DFT results

When Rh on Ga's site in β-Ga2O3 (space group C2/m) (charge +2, spin 1, on the Ga site with 6 O at a mean 2.00 Å, about Cs symmetry, nucleus: O with 1 Rh at 1.91 Å and 2 Ga at 1.91 to 2.05 Å, 1.91 Å from the atom with the most spin, mean of 2 alike) is calculated with r2SCAN on HSE06 geometries (remark: in a test radical the isotropic part was over 25% off the all-electron value), the isotropic ¹⁷O hyperfine coupling a is -16.5 MHz and the axial ¹⁷O hyperfine coupling b (A∥ = a + 2b) is -18.3 MHz.
We ran PBEsol on HSE06 geometries on a substitutional Ca impurity at the Al site next to an O vacancy defect in sapphire (Al₂O₃) (charge +2, spin 1/2, about C1 symmetry, nucleus: O with 4 Al at 1.87 to 2.01 Å, 2.52 Å from the atom with the most spin) and found that its isotropic ¹⁷O hyperfine coupling a is -8.77 MHz, its axial ¹⁷O hyperfine coupling b (A∥ = a + 2b) is -21.7 MHz, its quadrupole coupling eQVzz/h of ¹⁷O is -1.03 MHz and its net spin on the atom (in its Voronoi cell) is 0.134 electrons.
We ran PBEsol on HSE06 geometries on a substitutional Ag impurity at the Hf site in m-HfO₂ (charge +2, spin 1/2, about C1 symmetry, nucleus: O with 3 Hf at 2.06 to 2.11 Å, 2.61 Å from the atom with the most spin) and found that its isotropic ¹⁷O hyperfine coupling a is -9.39 MHz, its axial ¹⁷O hyperfine coupling b (A∥ = a + 2b) is -20.9 MHz, its quadrupole coupling eQVzz/h of ¹⁷O is -1.51 MHz and its net spin on the atom (in its Voronoi cell) is 0.135 electrons.
We ran r2SCAN on HSE06 geometries on a substitutional Te impurity at the O site in monoclinic ZrO₂ (charge +1, spin 1/2, on the O site with 3 Zr at a mean 2.09 Å, about C1 symmetry, nucleus: O with 3 Zr at 2.07 to 2.22 Å, 3.03 Å from the atom with the most spin) (remark: this charge is never the stable one; in a test radical the isotropic part was over 25% off the all-electron value) and found that its isotropic ¹⁷O hyperfine coupling a is -7.67 MHz and its axial ¹⁷O hyperfine coupling b (A∥ = a + 2b) is -2.97 MHz.
When a substitutional F impurity at the O site next to a substitutional W impurity at the Hf site in HfZrO₄ (space group Pc, monoclinic) (polar orthorhombic phase, Hf and Zr in alternate (001) planes, charge 0, spin 3/2, on the O site with 2 Hf and 1 Zr at a mean 2.11 Å, about C1 symmetry, nucleus: O with 2 Zr at 2.12 to 2.25 Å, 1 W at 2.16 Å and 1 Hf at 2.23 Å, 2.16 Å from the atom with the most spin) is calculated with r2SCAN on HSE06 geometries (remark: in a test radical the isotropic part was over 25% off the all-electron value), the isotropic ¹⁷O hyperfine coupling a is -5.39 MHz and the axial ¹⁷O hyperfine coupling b (A∥ = a + 2b) is 1.54 MHz.
When Cr on Ti's site in anatase TiO2 (space group I41/amd) (charge +2, spin 1, about Cs symmetry, nucleus: O with 2 Ti at 1.92 to 1.94 Å and 1 Cr at 2.06 Å, 2.06 Å from the atom with the most spin) is calculated with r2SCAN on HSE06 geometries (remark: a lower, rearranged state exists; the ground state is unsure; in a test radical the isotropic part was over 25% off the all-electron value), the isotropic ¹⁷O hyperfine coupling a is -1.28 MHz and the axial ¹⁷O hyperfine coupling b (A∥ = a + 2b) is -3.16 MHz.